Task: estimate the r²SCAN+rVV10 result for ZrBe₁₃ in Fm3̄c, cubic.
Answer: enthalpy of formation -0.21 eV atom⁻¹